First-principles data

| Crystal | System | Method | Nearest surface Mo distance from adsorbate N [Å] | Intramolecular C–N bond length of the adsorbed species [Å] | N–N bond distance in the adsorbate [Å] |
|---|---|---|---|---|---|
| (CH₃)₂NNH₂(ad) on a Mo(110) slab preloaded with 2.3 C5H4Et groups per nm² | 1.75 nm² cell | rev-vdW-DF2 | 2.29 | 1.46 | 1.46 |